Relaxed structures from a DFT study of a Ga vacancy near the interface of pseudomorphic Al0.25Ga0.75N on GaN(0001)

They can include metastable forms and reference structures, such as a clean host or a free molecule. Learned potentials proposed many of the starting structures, and made any amorphous part.

A periodic cell (Al20Ga139N160, charge +1, net moment 4 μB), relaxed in r2SCAN:
319
Lattice="12.7344 0 0 0 11.0283 0 0 0 25.7721" pbc="T T T"
N -0.001 1.84 0.714
N 3.182 1.838 0.668
N 6.367 1.841 0.712
N 9.548 1.839 0.667
N 1.589 4.593 0.711
N 4.777 4.594 0.712
N 7.956 4.595 0.714
N 11.142 4.594 0.712
N 3.183 7.354 0.714
N 6.367 7.352 0.667
N 9.549 7.354 0.713
N 12.732 7.352 0.669
N 1.592 10.108 0.715
N 4.773 10.108 0.714
N 7.959 10.109 0.712
N 11.139 10.108 0.714
Ga 1.595 0.923 1.33
Ga 4.771 0.923 1.328
Ga 7.963 0.922 1.333
Ga 11.134 0.923 1.329
Ga 3.183 3.672 1.33
Ga 6.367 3.676 1.345
Ga 9.549 3.671 1.333
Ga 12.732 3.678 1.342
Ga 1.585 6.434 1.329
Ga 4.781 6.435 1.331
Ga 7.953 6.436 1.333
Ga 11.144 6.435 1.331
Ga 3.183 9.19 1.342
Ga 6.367 9.184 1.331
Ga 9.548 9.189 1.343
Ga 12.732 9.184 1.33
N 1.592 0.921 3.295
N 4.776 0.922 3.287
N 7.96 0.92 3.292
N 11.136 0.922 3.287
N 3.183 3.676 3.29
N 6.367 3.676 3.3
N 9.549 3.674 3.293
N 12.732 3.678 3.298
N 1.589 6.43 3.288
N 4.779 6.433 3.29
N 7.956 6.435 3.293
N 11.14 6.433 3.291
N 3.183 9.189 3.303
N 6.368 9.187 3.29
N 9.547 9.189 3.298
N 12.732 9.187 3.295
Ga 3.189 1.841 3.917
Ga 6.368 1.839 3.923
Ga 9.547 1.84 3.927
Ga 12.727 1.84 3.913
Ga 1.591 4.593 3.923
Ga 4.775 4.595 3.923
Ga 7.959 4.597 3.925
Ga 11.139 4.595 3.923
Ga 3.183 7.344 3.913
Ga 12.732 7.345 3.917
Ga 6.367 7.352 3.927
Ga 9.549 7.351 3.924
Ga 1.59 10.109 3.907
Ga 4.781 10.113 3.913
Ga 7.957 10.111 3.923
Ga 11.136 10.113 3.913
N 3.19 1.839 5.875
N 6.367 1.839 5.885
N 9.549 1.839 5.886
N 12.726 1.838 5.873
N 1.591 4.591 5.886
N 4.775 4.595 5.884
N 7.958 4.597 5.885
N 11.141 4.595 5.884
N 0.001 7.344 5.875
N 3.18 7.343 5.873
N 6.365 7.354 5.887
N 9.551 7.353 5.886
N 1.591 10.109 5.895
N 4.78 10.115 5.872
N 7.958 10.111 5.884
N 11.137 10.114 5.873
Ga 1.59 0.923 6.473
Ga 4.778 0.92 6.511
Ga 7.957 0.92 6.516
Ga 11.138 0.92 6.511
Ga 3.185 3.675 6.513
Ga 6.368 3.678 6.516
Ga 9.548 3.678 6.516
Ga 12.73 3.675 6.513
Ga 1.591 6.428 6.511
Ga 4.775 6.431 6.513
Ga 7.958 6.434 6.517
Ga 11.14 6.431 6.513
Ga 3.188 9.187 6.472
Ga 6.368 9.192 6.513
Ga 9.549 9.191 6.513
Ga 12.729 9.188 6.473
N 1.59 1.16 8.398
N 3.393 9.067 8.399
N 12.525 9.069 8.398
N 4.784 0.924 8.475
N 7.957 0.92 8.475
N 11.132 0.923 8.475
N 3.189 3.682 8.475
N 6.37 3.678 8.477
N 9.546 3.678 8.475
N 12.726 3.682 8.478
N 1.591 6.42 8.476
N 4.781 6.426 8.474
N 7.958 6.435 8.476
N 11.135 6.426 8.475
N 6.375 9.19 8.474
N 9.541 9.19 8.476
Ga 6.378 1.845 9.118
Ga 9.538 1.846 9.116
Ga 3.229 1.852 9.137
Ga 12.686 1.851 9.139
Ga 1.591 4.581 9.118
Ga 4.786 4.592 9.119
Ga 7.959 4.6 9.116
Ga 11.128 4.592 9.12
Ga 0.006 7.303 9.137
Ga 3.176 7.3 9.138
Ga 6.37 7.352 9.114
Ga 9.547 7.352 9.116
Ga 4.814 10.141 9.138
Ga 7.957 10.118 9.119
Ga 11.106 10.14 9.139
N 3.191 1.842 11.074
N 6.366 1.835 11.072
N 9.549 1.838 11.068
N 12.724 1.84 11.079
N 1.593 4.595 11.073
N 4.775 4.595 11.072
N 7.96 4.597 11.071
N 11.135 4.595 11.072
N 3.183 7.338 11.078
N 12.733 7.342 11.073
N 6.366 7.354 11.065
N 9.549 7.351 11.071
N 4.785 10.116 11.077
N 7.955 10.114 11.072
N 11.136 10.116 11.078
N 1.588 10.11 11.329
Ga 4.779 0.924 11.731
Ga 7.959 0.922 11.72
Ga 11.132 0.924 11.731
Ga 1.592 0.972 11.727
Ga 3.187 3.684 11.723
Ga 6.37 3.676 11.708
Ga 9.545 3.674 11.719
Ga 12.728 3.686 11.711
Ga 1.589 6.428 11.731
Ga 4.787 6.427 11.721
Ga 7.956 6.433 11.716
Ga 11.132 6.427 11.721
Ga 3.227 9.164 11.71
Ga 6.376 9.185 11.721
Ga 9.539 9.187 11.71
Ga 12.687 9.162 11.726
N 6.366 3.676 13.65
N 1.62 0.947 13.683
N 4.744 0.938 13.679
N 7.988 0.937 13.674
N 11.108 0.938 13.68
N 3.183 3.642 13.674
N 9.548 3.64 13.673
N 12.731 3.678 13.651
N 1.559 6.449 13.679
N 11.17 6.45 13.674
N 4.806 6.451 13.673
N 7.926 6.452 13.671
N 3.188 9.187 13.656
N 6.366 9.155 13.673
N 9.547 9.191 13.65
N 12.724 9.15 13.683
Al 3.188 1.843 14.29
Ga 6.369 1.841 14.3
Al 9.546 1.84 14.286
Ga 12.726 1.843 14.304
Ga 1.59 4.592 14.301
Ga 4.777 4.595 14.299
Ga 7.957 4.596 14.296
Ga 11.138 4.595 14.299
Ga 3.184 7.345 14.301
Al 12.73 7.345 14.289
Al 6.367 7.352 14.284
Ga 9.547 7.352 14.297
Ga 1.589 10.11 14.294
Ga 4.78 10.112 14.302
Ga 7.957 10.111 14.299
Ga 11.133 10.111 14.303
N 3.183 1.839 16.176
N 9.549 1.839 16.174
N 6.366 1.874 16.249
N 1.559 4.577 16.25
N 4.805 4.578 16.248
N 7.926 4.578 16.247
N 11.171 4.577 16.248
N 3.182 7.388 16.249
N 6.366 7.353 16.172
N 9.549 7.388 16.247
N 12.732 7.351 16.176
N 1.621 10.092 16.244
N 4.743 10.092 16.249
N 7.988 10.092 16.248
N 12.732 1.875 16.251
N 11.109 10.092 16.251
Ga 1.596 0.923 16.858
Ga 4.768 0.923 16.859
Ga 7.963 0.923 16.859
Ga 11.133 0.923 16.86
Ga 3.182 3.67 16.86
Al 6.366 3.677 16.853
Ga 9.548 3.669 16.858
Al 12.732 3.677 16.855
Ga 1.584 6.436 16.859
Ga 4.782 6.437 16.858
Ga 7.951 6.437 16.857
Ga 11.145 6.437 16.859
Al 3.181 9.191 16.852
Ga 6.366 9.182 16.858
Al 9.548 9.19 16.854
Ga 12.733 9.183 16.858
N 6.365 3.676 18.741
N 12.732 3.676 18.742
N 3.181 9.191 18.74
N 9.549 9.19 18.741
N 1.623 0.938 18.809
N 4.741 0.938 18.81
N 7.99 0.938 18.81
N 11.108 0.938 18.811
N 3.182 3.638 18.811
N 9.549 3.638 18.81
N 1.557 6.452 18.81
N 4.807 6.453 18.81
N 7.924 6.452 18.809
N 11.174 6.453 18.81
N 6.365 9.152 18.81
N 12.733 9.153 18.809
Al 3.182 1.838 19.416
Ga 6.366 1.845 19.417
Al 9.549 1.839 19.416
Ga 12.733 1.845 19.417
Ga 1.584 4.592 19.418
Ga 4.78 4.592 19.417
Ga 7.951 4.592 19.417
Ga 11.146 4.592 19.418
Ga 3.182 7.359 19.417
Al 6.366 7.352 19.415
Ga 9.549 7.359 19.417
Al 12.732 7.353 19.415
Ga 1.596 10.106 19.418
Ga 4.768 10.106 19.417
Ga 7.963 10.106 19.417
Ga 11.135 10.106 19.417
N 3.182 1.838 21.302
N 9.549 1.838 21.302
N 6.366 7.352 21.302
N 12.733 7.353 21.302
N 6.365 1.876 21.372
N 12.733 1.876 21.372
N 1.557 4.576 21.372
N 4.807 4.577 21.372
N 7.925 4.576 21.372
N 11.174 4.577 21.372
N 3.182 7.391 21.372
N 9.549 7.39 21.372
N 1.623 10.091 21.372
N 4.741 10.09 21.372
N 7.99 10.091 21.372
N 11.108 10.09 21.372
Ga 1.597 0.923 21.976
Ga 4.767 0.923 21.976
Ga 7.964 0.923 21.975
Ga 11.134 0.923 21.976
Ga 3.182 3.669 21.975
Al 6.366 3.676 21.976
Ga 9.549 3.669 21.975
Al 12.732 3.676 21.976
Ga 1.584 6.437 21.976
Ga 4.78 6.437 21.975
Ga 7.951 6.437 21.975
Ga 11.147 6.437 21.976
Al 3.182 9.19 21.977
Ga 6.365 9.183 21.975
Al 9.549 9.19 21.976
Ga 12.733 9.183 21.976
N 1.625 0.939 23.932
N 4.739 0.939 23.932
N 7.992 0.939 23.931
N 11.106 0.939 23.932
N 3.182 3.636 23.931
N 9.549 3.636 23.931
N 6.366 3.676 23.868
N 12.732 3.676 23.868
N 1.556 6.454 23.932
N 4.809 6.453 23.932
N 7.923 6.453 23.931
N 11.176 6.453 23.932
N 3.182 9.19 23.869
N 6.366 9.15 23.931
N 9.549 9.19 23.868
N 12.733 9.15 23.932
Al 3.182 1.838 24.54
Ga 6.367 1.843 24.53
Al 9.549 1.839 24.539
Ga 12.733 1.843 24.53
Ga 1.587 4.593 24.529
Ga 4.778 4.593 24.53
Ga 7.954 4.593 24.531
Ga 11.144 4.593 24.53
Ga 3.183 7.356 24.53
Al 6.366 7.352 24.54
Ga 9.549 7.356 24.53
Al 12.733 7.352 24.54
Ga 1.594 10.107 24.531
Ga 4.771 10.107 24.53
Ga 7.961 10.108 24.53
Ga 11.137 10.107 24.53

A periodic cell (Al20Ga139N160, charge +4, net moment 1 μB), relaxed in r2SCAN:
319
Lattice="12.7344 0 0 0 11.0283 0 0 0 25.7721" pbc="T T T"
N 0.002 1.841 0.723
N 3.188 1.84 0.675
N 6.376 1.84 0.72
N 9.56 1.838 0.679
N 1.594 4.589 0.728
N 4.782 4.587 0.721
N 7.965 4.594 0.719
N 11.152 4.596 0.726
N 6.378 7.349 0.673
N 0.004 7.351 0.676
N 3.189 7.351 0.74
N 9.562 7.356 0.724
N 1.603 10.107 0.741
N 4.782 10.108 0.738
N 7.974 10.109 0.719
N 11.147 10.112 0.722
Ga 1.599 0.933 1.312
Ga 4.777 0.933 1.315
Ga 7.973 0.922 1.323
Ga 11.143 0.922 1.332
Ga 0.001 3.674 1.344
Ga 3.188 3.669 1.328
Ga 6.378 3.676 1.333
Ga 9.558 3.671 1.326
Ga 1.582 6.428 1.319
Ga 4.798 6.425 1.311
Ga 7.968 6.433 1.322
Ga 11.153 6.435 1.331
Ga 3.195 9.187 1.333
Ga 6.389 9.179 1.31
Ga 9.562 9.19 1.34
Ga 12.73 9.18 1.313
N 1.597 0.93 3.297
N 4.779 0.936 3.301
N 7.973 0.918 3.298
N 11.152 0.916 3.316
N 0.004 3.667 3.321
N 3.188 3.662 3.312
N 6.381 3.674 3.304
N 9.564 3.676 3.3
N 1.582 6.422 3.307
N 4.803 6.413 3.292
N 7.976 6.433 3.295
N 11.163 6.437 3.313
N 0 9.182 3.297
N 6.401 9.178 3.29
N 9.573 9.189 3.315
N 3.203 9.181 3.365
Ga 3.199 7.288 3.845
Ga 1.568 10.126 3.832
Ga 4.842 10.131 3.842
Ga 0.003 1.835 3.928
Ga 3.181 1.831 3.927
Ga 6.388 1.842 3.908
Ga 9.558 1.844 3.917
Ga 1.594 4.579 3.918
Ga 4.788 4.573 3.912
Ga 7.974 4.596 3.91
Ga 11.148 4.598 3.922
Ga 6.391 7.341 3.907
Ga 9.565 7.349 3.917
Ga 0.005 7.359 3.931
Ga 7.988 10.112 3.91
Ga 11.154 10.11 3.926
N 0.024 1.813 5.931
N 3.16 1.8 5.938
N 6.373 1.831 5.884
N 9.558 1.846 5.889
N 1.599 4.588 5.897
N 4.772 4.568 5.892
N 7.969 4.596 5.882
N 11.161 4.606 5.899
N 3.205 7.308 5.882
N 6.383 7.341 5.884
N 0.027 7.393 5.942
N 9.572 7.351 5.891
N 1.618 10.099 5.862
N 4.829 10.114 5.877
N 7.99 10.107 5.888
N 11.189 10.108 5.928
Ga 3.229 9.168 6.006
Ga 1.581 0.857 6.52
Ga 4.789 0.925 6.487
Ga 7.971 0.92 6.502
Ga 11.132 0.929 6.515
Ga 0.004 3.669 6.507
Ga 3.179 3.655 6.514
Ga 6.386 3.671 6.493
Ga 9.56 3.688 6.509
Ga 1.595 6.418 6.493
Ga 4.812 6.402 6.482
Ga 7.985 6.427 6.506
Ga 11.16 6.445 6.52
Ga 0.057 9.231 6.522
Ga 6.415 9.17 6.481
Ga 9.58 9.183 6.503
N 4.757 0.909 8.457
N 7.952 0.919 8.47
N 11.101 0.944 8.475
N 3.147 3.587 8.487
N 12.733 3.647 8.475
N 6.38 3.677 8.461
N 9.562 3.711 8.472
N 1.594 6.428 8.463
N 4.803 6.397 8.455
N 7.982 6.446 8.47
N 11.211 6.503 8.487
N 6.403 9.163 8.453
N 9.609 9.191 8.473
N 1.469 0.587 8.654
N 0.239 9.463 8.655
Ga 6.401 1.875 9.119
Ga 9.52 1.883 9.121
Ga 1.566 4.528 9.131
Ga 4.783 4.506 9.118
Ga 7.972 4.615 9.119
Ga 11.148 4.629 9.121
Ga 6.399 7.328 9.128
Ga 9.573 7.356 9.127
Ga 8.032 10.119 9.116
Ga 3.169 1.751 9.167
Ga 12.633 1.846 9.159
Ga 3.207 6.967 9.219
Ga 0.063 7.389 9.17
Ga 11.106 10.189 9.158
Ga 5.12 10.276 9.213
N 1.242 10.316 9.261
N 1.454 10.194 10.691
N 3.167 7.354 11.045
N 4.764 10.124 11.042
N 3.162 1.84 11.073
N 6.343 1.842 11.058
N 9.522 1.858 11.061
N 12.686 1.866 11.076
N 1.58 4.611 11.066
N 4.752 4.602 11.057
N 7.945 4.607 11.063
N 11.126 4.619 11.063
N 6.357 7.356 11.059
N 9.54 7.364 11.068
N 12.729 7.373 11.075
N 7.933 10.12 11.057
N 11.101 10.143 11.076
Ga 3.171 9.199 11.602
Ga 7.943 0.933 11.731
Ga 1.546 0.988 11.689
Ga 3.168 3.694 11.735
Ga 6.362 3.688 11.719
Ga 9.533 3.693 11.729
Ga 12.704 3.71 11.73
Ga 4.803 6.426 11.746
Ga 7.957 6.435 11.731
Ga 11.116 6.443 11.734
Ga 6.381 9.17 11.747
Ga 9.517 9.192 11.728
Ga 12.655 9.197 11.689
Ga 11.094 0.95 11.751
Ga 4.761 0.959 11.752
Ga 1.552 6.431 11.755
N 3.137 9.218 13.53
N 1.6 0.933 13.616
N 6.349 3.688 13.644
N 12.72 3.69 13.649
N 9.531 9.202 13.649
N 12.728 9.179 13.616
N 4.728 0.947 13.667
N 7.971 0.948 13.667
N 11.089 0.953 13.677
N 3.166 3.648 13.665
N 9.536 3.656 13.669
N 1.547 6.462 13.669
N 4.788 6.465 13.666
N 7.912 6.463 13.668
N 11.161 6.467 13.667
N 6.344 9.164 13.666
Al 3.162 1.846 14.281
Ga 6.356 1.853 14.314
Al 9.528 1.856 14.299
Ga 12.712 1.851 14.303
Ga 1.576 4.601 14.317
Ga 4.76 4.6 14.314
Ga 7.944 4.606 14.311
Ga 11.125 4.609 14.314
Ga 3.164 7.375 14.283
Al 6.356 7.359 14.299
Ga 9.534 7.363 14.313
Al 12.717 7.369 14.282
Ga 1.57 10.123 14.289
Ga 4.746 10.118 14.283
Ga 7.943 10.126 14.316
Ga 11.121 10.125 14.303
N 3.163 1.845 16.157
N 9.536 1.848 16.175
N 6.35 1.882 16.247
N 12.726 1.882 16.237
N 1.55 4.59 16.247
N 4.791 4.588 16.246
N 7.914 4.586 16.247
N 11.162 4.589 16.248
N 3.171 7.409 16.219
N 6.354 7.361 16.172
N 9.538 7.397 16.248
N 12.723 7.37 16.158
N 1.612 10.1 16.22
N 4.721 10.096 16.219
N 7.974 10.101 16.248
N 11.102 10.099 16.237
Ga 1.585 0.931 16.865
Ga 4.751 0.929 16.858
Ga 7.952 0.933 16.872
Ga 11.123 0.933 16.864
Ga 3.17 3.675 16.867
Al 6.354 3.686 16.864
Ga 9.538 3.679 16.871
Al 12.722 3.686 16.861
Ga 4.767 6.45 16.863
Ga 7.94 6.445 16.871
Ga 11.139 6.449 16.867
Ga 1.573 6.453 16.859
Al 3.168 9.201 16.856
Ga 6.35 9.191 16.863
Al 9.538 9.199 16.861
Ga 12.723 9.194 16.865
N 6.357 3.683 18.744
N 12.727 3.682 18.742
N 3.173 9.198 18.736
N 9.543 9.199 18.742
N 1.616 0.943 18.807
N 4.731 0.942 18.804
N 7.982 0.946 18.814
N 11.103 0.945 18.808
N 3.175 3.643 18.81
N 9.543 3.647 18.814
N 1.552 6.462 18.804
N 4.796 6.461 18.807
N 7.917 6.46 18.813
N 11.17 6.461 18.81
N 6.355 9.161 18.807
N 12.728 9.161 18.807
Al 3.175 1.843 19.421
Al 9.543 1.846 19.422
Ga 6.357 1.851 19.423
Ga 12.727 1.852 19.424
Ga 1.578 4.6 19.421
Ga 4.772 4.599 19.423
Ga 7.945 4.599 19.426
Ga 11.142 4.599 19.424
Ga 3.175 7.368 19.425
Al 6.358 7.36 19.42
Ga 9.544 7.367 19.423
Al 12.729 7.36 19.421
Ga 1.59 10.113 19.426
Ga 4.759 10.112 19.424
Ga 7.956 10.112 19.423
Ga 11.129 10.113 19.424
N 3.18 1.841 21.308
N 9.548 1.843 21.307
N 6.362 7.357 21.308
N 12.733 7.358 21.308
N 6.362 1.879 21.377
N 12.732 1.88 21.378
N 1.556 4.582 21.375
N 4.804 4.582 21.377
N 7.923 4.58 21.378
N 11.173 4.581 21.377
N 3.18 7.396 21.379
N 9.548 7.394 21.376
N 1.622 10.095 21.38
N 4.738 10.094 21.378
N 7.988 10.094 21.377
N 11.108 10.095 21.377
Ga 1.595 0.927 21.981
Ga 4.766 0.926 21.979
Ga 7.963 0.927 21.977
Ga 11.133 0.927 21.978
Ga 3.179 3.673 21.976
Al 6.364 3.68 21.978
Ga 9.549 3.673 21.978
Al 12.731 3.681 21.979
Ga 1.583 6.441 21.98
Ga 4.778 6.441 21.979
Ga 7.95 6.441 21.976
Ga 11.146 6.441 21.977
Al 3.181 9.194 21.984
Ga 6.364 9.188 21.979
Al 9.549 9.194 21.978
Ga 12.732 9.187 21.98
N 1.626 0.939 23.945
N 4.742 0.939 23.943
N 7.997 0.942 23.939
N 11.109 0.941 23.939
N 3.183 3.638 23.938
N 9.554 3.639 23.94
N 0.001 3.679 23.877
N 6.369 3.678 23.875
N 1.56 6.454 23.945
N 4.81 6.455 23.944
N 7.928 6.456 23.938
N 11.179 6.455 23.939
N 0.003 9.153 23.945
N 3.185 9.191 23.886
N 6.368 9.153 23.943
N 9.554 9.192 23.875
Al 3.185 1.841 24.536
Ga 6.372 1.844 24.525
Al 9.554 1.841 24.54
Ga 12.732 1.845 24.527
Ga 1.589 4.592 24.529
Ga 4.78 4.591 24.525
Ga 7.959 4.595 24.526
Ga 11.148 4.596 24.53
Al 0 7.352 24.537
Ga 3.185 7.356 24.532
Al 6.372 7.352 24.535
Ga 9.555 7.358 24.528
Ga 1.597 10.109 24.532
Ga 4.776 10.109 24.531
Ga 7.968 10.111 24.525
Ga 11.139 10.112 24.526

A periodic cell (Al20Ga139N160, charge +1, net moment 2 μB), relaxed in r2SCAN:
319
Lattice="12.7344 0 0 0 11.0283 0 0 0 25.7721" pbc="T T T"
N 3.177 1.836 0.674
N 6.363 1.839 0.717
N 9.547 1.833 0.672
N 12.73 1.835 0.72
N 1.584 4.592 0.721
N 4.771 4.593 0.719
N 7.952 4.59 0.717
N 11.139 4.588 0.718
N 6.359 7.349 0.672
N 9.543 7.349 0.716
N 12.726 7.344 0.67
N 3.175 7.352 0.72
N 1.584 10.104 0.717
N 4.765 10.106 0.718
N 7.952 10.105 0.716
N 11.13 10.105 0.714
Ga 1.591 0.917 1.335
Ga 4.767 0.921 1.333
Ga 7.959 0.919 1.335
Ga 11.133 0.917 1.337
Ga 3.178 3.669 1.338
Ga 6.361 3.675 1.348
Ga 9.545 3.665 1.336
Ga 1.579 6.434 1.338
Ga 4.772 6.435 1.338
Ga 7.945 6.432 1.334
Ga 11.139 6.429 1.335
Ga 3.175 9.188 1.346
Ga 6.359 9.181 1.334
Ga 9.541 9.185 1.345
Ga 12.721 9.177 1.323
Ga 12.729 3.671 1.35
N 1.59 0.908 3.304
N 4.771 0.921 3.295
N 7.957 0.917 3.296
N 11.14 0.91 3.304
N 3.176 3.672 3.302
N 6.358 3.677 3.305
N 9.544 3.665 3.298
N 12.731 3.665 3.311
N 1.579 6.434 3.305
N 4.761 6.436 3.303
N 7.943 6.429 3.295
N 11.132 6.422 3.297
N 3.167 9.193 3.31
N 6.353 9.185 3.296
N 9.536 9.182 3.303
N 12.71 9.173 3.282
Ga -0.001 1.827 3.93
Ga 3.182 1.836 3.924
Ga 6.367 1.839 3.925
Ga 9.548 1.83 3.932
Ga 1.585 4.594 3.931
Ga 4.767 4.597 3.932
Ga 7.955 4.59 3.928
Ga 11.136 4.582 3.929
Ga 6.356 7.35 3.931
Ga 9.537 7.341 3.924
Ga 12.715 7.346 3.926
Ga 3.171 7.355 3.931
Ga 1.554 10.09 3.906
Ga 4.767 10.113 3.919
Ga 7.945 10.106 3.925
Ga 11.129 10.096 3.922
N 0.022 1.811 5.908
N 3.182 1.831 5.891
N 6.373 1.846 5.886
N 9.561 1.821 5.893
N 1.586 4.601 5.896
N 4.763 4.607 5.897
N 7.96 4.588 5.888
N 11.146 4.568 5.891
N 9.534 7.335 5.881
N 12.704 7.337 5.893
N 3.161 7.383 5.909
N 6.349 7.353 5.891
N 1.51 10.067 5.882
N 4.753 10.121 5.887
N 7.937 10.106 5.885
N 11.117 10.088 5.89
Ga 1.612 0.862 6.47
Ga 4.789 0.932 6.517
Ga 7.961 0.915 6.519
Ga 11.15 0.896 6.516
Ga 0.007 3.655 6.525
Ga 3.175 3.678 6.517
Ga 6.362 3.685 6.521
Ga 9.548 3.659 6.522
Ga 1.572 6.442 6.517
Ga 7.94 6.425 6.518
Ga 11.114 6.403 6.517
Ga 4.752 6.452 6.525
Ga 3.136 9.239 6.47
Ga 6.345 9.191 6.515
Ga 9.517 9.17 6.514
Ga 12.665 9.149 6.574
N 1.786 0.64 8.467
N 11.209 0.83 8.472
N 7.983 0.917 8.475
N 4.828 0.963 8.474
N 0.045 3.591 8.486
N 9.565 3.643 8.478
N 3.165 3.683 8.477
N 6.356 3.711 8.48
N 7.927 6.427 8.473
N 11.121 6.393 8.469
N 1.539 6.504 8.474
N 4.699 6.515 8.485
N 6.333 9.203 8.475
N 9.529 9.162 8.468
N 3.023 9.503 8.471
N 2.017 10.366 9.001
Ga 0.053 1.727 9.136
Ga 9.594 1.798 9.113
Ga 3.266 1.861 9.141
Ga 6.413 1.873 9.122
Ga 1.579 4.62 9.121
Ga 4.757 4.639 9.116
Ga 7.971 4.591 9.116
Ga 11.163 4.552 9.115
Ga 9.527 7.323 9.109
Ga 3.096 7.442 9.138
Ga 6.344 7.364 9.119
Ga 12.653 7.45 9.061
Ga 11.204 9.983 9.061
Ga 7.958 10.11 9.116
Ga 4.813 10.19 9.145
N 12.724 7.373 11.022
N 11.162 10.089 11.025
N 0.033 1.821 11.063
N 6.385 1.847 11.072
N 9.578 1.826 11.058
N 3.201 1.854 11.069
N 1.599 4.617 11.066
N 4.776 4.616 11.064
N 7.973 4.595 11.067
N 11.155 4.587 11.062
N 9.548 7.342 11.059
N 3.177 7.386 11.065
N 6.367 7.36 11.064
N 4.788 10.128 11.076
N 7.963 10.113 11.064
N 1.595 10.118 11.319
Ga 1.62 0.942 11.746
Ga 4.794 0.937 11.733
Ga 7.978 0.922 11.713
Ga 11.163 0.897 11.698
Ga 0.012 3.675 11.695
Ga 3.19 3.697 11.718
Ga 6.374 3.689 11.703
Ga 9.562 3.667 11.708
Ga 7.958 6.432 11.713
Ga 11.144 6.431 11.695
Ga 1.577 6.459 11.7
Ga 4.775 6.451 11.71
Ga 3.209 9.205 11.734
Ga 6.38 9.194 11.72
Ga 9.558 9.183 11.684
Ga 12.723 9.18 11.726
N 0.006 3.676 13.637
N 6.372 3.683 13.644
N 9.559 9.193 13.63
N 4.754 0.945 13.679
N 7.999 0.94 13.666
N 11.124 0.932 13.655
N 1.636 0.958 13.698
N 3.19 3.65 13.669
N 9.558 3.639 13.662
N 1.561 6.461 13.656
N 4.807 6.459 13.663
N 7.931 6.454 13.666
N 11.18 6.452 13.653
N 3.206 9.192 13.675
N 6.375 9.16 13.67
N 12.73 9.151 13.686
Ga 0.004 1.843 14.298
Ga 6.38 1.846 14.295
Al 9.563 1.837 14.272
Al 3.196 1.851 14.294
Ga 1.594 4.602 14.287
Ga 4.783 4.604 14.293
Ga 7.967 4.597 14.289
Ga 11.149 4.597 14.283
Al 0 7.352 14.283
Ga 3.186 7.354 14.3
Al 6.371 7.357 14.277
Ga 9.557 7.355 14.283
Ga 1.598 10.114 14.288
Ga 4.79 10.117 14.308
Ga 7.97 10.111 14.289
Ga 11.144 10.109 14.296
N 3.193 1.845 16.18
N 9.558 1.839 16.163
N 0.002 1.877 16.247
N 6.375 1.878 16.245
N 1.564 4.58 16.24
N 4.811 4.582 16.244
N 7.933 4.579 16.241
N 11.178 4.58 16.237
N 0.003 7.351 16.171
N 3.185 7.388 16.249
N 6.37 7.355 16.168
N 9.555 7.39 16.237
N 1.626 10.094 16.245
N 7.996 10.093 16.241
N 11.113 10.094 16.246
N 4.752 10.097 16.255
Al 0.003 3.679 16.848
Al 6.372 3.68 16.849
Ga 9.556 3.67 16.849
Ga 7.957 6.439 16.849
Al 3.186 9.193 16.849
Al 9.554 9.191 16.849
Ga 1.603 0.925 16.853
Ga 4.777 0.928 16.86
Ga 7.973 0.924 16.851
Ga 11.14 0.924 16.856
Ga 3.187 3.676 16.856
Ga 1.587 6.438 16.857
Ga 4.786 6.44 16.856
Ga 11.15 6.437 16.852
Ga 0.004 9.185 16.852
Ga 6.374 9.185 16.856
N 0.001 3.678 18.737
N 6.369 3.678 18.738
N 3.185 9.191 18.739
N 9.552 9.19 18.738
N 1.627 0.94 18.808
N 4.745 0.94 18.813
N 7.995 0.939 18.806
N 11.111 0.939 18.809
N 3.185 3.641 18.81
N 9.553 3.638 18.804
N 1.559 6.453 18.81
N 4.81 6.454 18.809
N 7.927 6.453 18.805
N 11.176 6.452 18.806
N 0.001 9.152 18.807
N 6.37 9.153 18.809
Ga 0.002 1.846 19.414
Al 3.185 1.84 19.414
Ga 6.37 1.846 19.416
Al 9.552 1.839 19.413
Ga 1.586 4.593 19.417
Ga 4.783 4.593 19.416
Ga 7.955 4.593 19.413
Ga 11.149 4.592 19.414
Al 0 7.353 19.413
Ga 3.185 7.36 19.415
Al 6.369 7.353 19.413
Ga 9.551 7.359 19.414
Ga 1.598 10.107 19.414
Ga 4.771 10.107 19.415
Ga 7.967 10.107 19.415
Ga 11.138 10.106 19.414
N 3.183 1.838 21.303
N 9.55 1.838 21.302
N 6.366 7.352 21.302
N 12.733 7.351 21.302
N -0.001 1.876 21.372
N 6.367 1.876 21.373
N 1.557 4.575 21.374
N 4.807 4.576 21.373
N 7.925 4.576 21.371
N 11.174 4.575 21.371
N 3.182 7.39 21.373
N 9.549 7.389 21.371
N 1.623 10.09 21.372
N 4.741 10.09 21.373
N 7.99 10.09 21.372
N 11.108 10.089 21.372
Ga 1.597 0.923 21.975
Ga 4.768 0.923 21.975
Ga 7.965 0.923 21.975
Ga 11.135 0.922 21.974
Ga 3.182 3.668 21.977
Al 6.366 3.676 21.976
Ga 9.549 3.668 21.975
Al 12.733 3.675 21.977
Ga 1.584 6.436 21.975
Ga 4.78 6.437 21.976
Ga 7.951 6.436 21.975
Ga 11.147 6.436 21.974
Al 3.182 9.19 21.976
Ga 6.365 9.182 21.975
Al 9.549 9.189 21.975
Ga 12.732 9.182 21.975
N 1.623 0.937 23.935
N 4.737 0.938 23.935
N 7.99 0.937 23.934
N 11.105 0.938 23.933
N 3.18 3.635 23.936
N 9.547 3.634 23.934
N 6.363 3.675 23.871
N 12.731 3.674 23.872
N 11.172 6.45 23.933
N 1.553 6.451 23.934
N 4.805 6.452 23.934
N 7.919 6.451 23.934
N 6.362 9.148 23.934
N 12.729 9.147 23.934
N 3.179 9.188 23.871
N 9.546 9.188 23.869
Al 3.18 1.837 24.543
Ga 6.364 1.841 24.532
Al 9.548 1.836 24.542
Ga 12.731 1.84 24.533
Ga 1.584 4.591 24.534
Ga 4.775 4.592 24.533
Ga 7.952 4.591 24.532
Ga 11.142 4.59 24.533
Al 12.729 7.348 24.54
Ga 3.179 7.355 24.533
Al 6.362 7.35 24.542
Ga 9.546 7.354 24.531
Ga 1.591 10.105 24.531
Ga 4.767 10.105 24.532
Ga 7.958 10.105 24.531
Ga 11.133 10.105 24.529
